DFT results

r2SCAN gives AuCs4HCl2 [P2/m] (remark: without LO-TO splitting) an ω_max(Γ) of 419 1/cm.

PBEsol predicts that Zn2La4SrBaO10 [I422] has a lowest zone-center optical phonon frequency (negative if imaginary) of 38.15 1/cm, a mean clamped-ion dielectric constant of 4.843, a static refractive index n(0) averaged over directions of 2.201 and a refractive index difference ne − no of -0.039.

r2SCAN gives In4ZnCdO8 [R3m] an electron effective mass of 0.19 mₑ.

HSE06 predicts that TaScO4 [P2_1/c] has an atomic volume of 11.8 Å^3/atom.

PET-OMat-S (machine-learned potential) gives VZrHfN3 [P3m1] (remark: not the ground state) a ΔEf of -1.52 eV/atom.

SevenNet-0 (machine-learned potential) predicts that InY5 [P4/mmm] has a bulk modulus of 44 GPa.

LDA gives BiSr4As [Cmcm] an atomic volume of 33.5 Å^3/atom.

PBEsol predicts that RuLiF6 [P312] (ε_biax = +1% in the (11-20) plane) has a lowest zone-center optical phonon frequency (negative if imaginary) of 111.3 1/cm.

RPA@PBEsol predicts that D022 MoNi3 [I4/mmm] (remark: doubtful: it includes the strain energy of another functional's geometry) has a ΔEf of -0.04 eV/atom.

PBEsol predicts that CaZn7O8 [P3m1] has a lattice parameter a of 6.585 angstrom, a cell parameter along the c axis of 5.254 angstrom, a ρ of 5.267 g/cm³ and a mean nearest-neighbour (NN) spacing of 1.977 angstrom.

PBEsol predicts that TlMgInCl6 [P312] (remark: without LO-TO splitting) has an ω_max(Γ) of 287 1/cm.

r2SCAN predicts that SnGeSi4 [P3m1] (remark: without LO-TO splitting) has an ω_max(Γ) of 480 1/cm.

HISS predicts that SnZnCu2Se4 [I-42m] (ε_biax = +1% in the (110) plane) has a calculated Eg^dir of 1.144 eV, an energy relative to the unstrained structure of 1.803 meV/atom and a mean in-plane normal stress in the tension-positive convention of 1.265 GPa. Measurements on unstrained SnZnCu2Se4 (I-4) find a band gap of 1.0 eV (direct).

DD-r²SCANH gives Ca2GeTe3 [P-3m1] a calculated Eg^dir of 2.273 eV.

SevenNet-l3i5 (machine-learned potential) gives Al3CuMo4 [P3m1] (remark: without LO-TO splitting) an ω_max(Γ) of 366 1/cm.

HSE06 predicts that Ag2CdGeS4 [I-42m] (-1% uniaxial strain along [100]) (remark: without LO-TO splitting) has an ω_max(Γ) of 382 1/cm.